Calculated properties

RPBE predicts that the Bi monomer at an A step (square microfacet) on Ti(0001) (remark: the same calculation in r2SCAN+rVV10 missed its lab check on barriers) has a hopping barrier on the upper terrace of 0.029 eV, a hopping barrier along the step's foot of 0.183 eV, a barrier for descending the step by a hop, from its upper edge of 0.874 eV, a Ehrlich-Schwoebel barrier by a hop (descent saddle less terrace saddle) of 0.781 eV, a barrier for descending the step by exchange, from its upper edge of 0.341 eV and a Ehrlich-Schwoebel barrier by exchange (descent saddle less terrace saddle) of 0.248 eV.

RPBE gives a single Sb adatom at a close-packed step on vicinal Pt(100) (remark: the same calculation in r2SCAN+rVV10 missed its lab check on barriers) a hopping barrier on the upper terrace of 1.082 eV, a hopping barrier along the step's foot of 0.594 eV, a barrier for descending the step by a hop, from its upper edge of 1.101 eV, a Ehrlich-Schwoebel barrier by a hop (descent saddle less terrace saddle) of 0.112 eV, a barrier for descending the step by exchange, from its upper edge of 1.244 eV and a Ehrlich-Schwoebel barrier by exchange (descent saddle less terrace saddle) of 0.255 eV.

RPBE predicts that a single Co adatom at a close-packed step on vicinal Au(100) (remark: the same calculation in r2SCAN+rVV10 missed its lab check on barriers) has a hopping barrier on the upper terrace of 0.836 eV, a hopping barrier along the step's foot of 0.521 eV, a barrier for descending the step by a hop, from its upper edge of 0.944 eV, a Ehrlich-Schwoebel barrier by a hop (descent saddle less terrace saddle) of 0.105 eV, a barrier for descending the step by exchange, from its upper edge of 0.152 eV and a Ehrlich-Schwoebel barrier by exchange (descent saddle less terrace saddle) of -0.687 eV.

RPBE gives a single W adatom at a close-packed step on vicinal Rh(100) (remark: the same calculation in r2SCAN+rVV10 missed its lab check on barriers; the adatom is metastable, as it's lower once it enters or rearranges the surface) a hopping barrier on the upper terrace of 1.584 eV, a hopping barrier along the step's foot of 0.974 eV, a barrier for descending the step by a hop, from its upper edge of 1.992 eV, a Ehrlich-Schwoebel barrier by a hop (descent saddle less terrace saddle) of 0.735 eV, a barrier for descending the step by exchange, from its upper edge of 0.342 eV and a Ehrlich-Schwoebel barrier by exchange (descent saddle less terrace saddle) of -0.915 eV.

r2SCAN+rVV10 predicts that the Ru monomer at an A step (square microfacet) on Ru(0001), with Co at every third edge site (remark: this method missed its lab check on barriers; functionals disagree on its spin; the added element's arrangement is assumed) has a hopping barrier on the upper terrace of 0.608 eV, a barrier for descending the step by a hop, from its upper edge of 0.889 eV, a Ehrlich-Schwoebel barrier by a hop (descent saddle less terrace saddle) of 0.547 eV, a barrier for descending the step by exchange, from its upper edge of 0.451 eV and a Ehrlich-Schwoebel barrier by exchange (descent saddle less terrace saddle) of 0.108 eV.

PBEsol predicts that a single Mg adatom at a close-packed step on vicinal Nb(110) (remark: the same calculation in r2SCAN+rVV10 missed its lab check on barriers) has a hopping barrier on the upper terrace of 0.091 eV, a hopping barrier along the step's foot of 0.142 eV, a barrier for descending the step by a hop, from its upper edge of 0.515 eV, a Ehrlich-Schwoebel barrier by a hop (descent saddle less terrace saddle) of 0.492 eV, a barrier for descending the step by exchange, from its upper edge of 1.097 eV and a Ehrlich-Schwoebel barrier by exchange (descent saddle less terrace saddle) of 1.074 eV.

RPBE predicts that a lone Hf adatom on stepped Pd(111) at the B step (triangular microfacet) (remark: the same calculation in r2SCAN+rVV10 missed its lab check on barriers; the adatom is metastable, as it's lower once it enters or rearranges the surface; the slab's magnetism may be an artefact) has a hopping barrier on the upper terrace of 0.056 eV, a hopping barrier along the step's foot of 0.300 eV, a barrier for descending the step by a hop, from its upper edge of 1.253 eV, a Ehrlich-Schwoebel barrier by a hop (descent saddle less terrace saddle) of 1.197 eV, a barrier for descending the step by exchange, from its upper edge of 0.053 eV and a Ehrlich-Schwoebel barrier by exchange (descent saddle less terrace saddle) of -0.003 eV.

PBEsol gives a single Zr adatom at a B step (with a triangular microfacet) of Ir(111) (remark: the same calculation in r2SCAN+rVV10 missed its lab check on barriers) a hopping barrier on the upper terrace of 0.359 eV, a hopping barrier along the step's foot of 0.548 eV, a barrier for descending the step by a hop, from its upper edge of 0.800 eV, a Ehrlich-Schwoebel barrier by a hop (descent saddle less terrace saddle) of 0.545 eV, a barrier for descending the step by exchange, from its upper edge of 0.788 eV and a Ehrlich-Schwoebel barrier by exchange (descent saddle less terrace saddle) of 0.533 eV.

PBEsol gives the Zn monomer at an A step (square microfacet) on Re(0001) (remark: the same calculation in r2SCAN+rVV10 missed its lab check on barriers) a hopping barrier on the upper terrace of 0.112 eV, a hopping barrier along the step's foot of 0.512 eV, a barrier for descending the step by a hop, from its upper edge of 0.272 eV, a Ehrlich-Schwoebel barrier by a hop (descent saddle less terrace saddle) of 0.154 eV, a barrier for descending the step by exchange, from its upper edge of 0.871 eV and a Ehrlich-Schwoebel barrier by exchange (descent saddle less terrace saddle) of 0.753 eV.

r2SCAN+rVV10 gives a lone Mg adatom on stepped Hf(0001) at the B step (triangular microfacet) (remark: this method missed its lab check on barriers; the slab's magnetism may be an artefact) a hopping barrier on the upper terrace of 0.145 eV, a hopping barrier along the step's foot of 0.315 eV, a barrier for descending the step by a hop, from its upper edge of 0.810 eV, a Ehrlich-Schwoebel barrier by a hop (descent saddle less terrace saddle) of 0.689 eV, a barrier for descending the step by exchange, from its upper edge of 1.011 eV and a Ehrlich-Schwoebel barrier by exchange (descent saddle less terrace saddle) of 0.890 eV.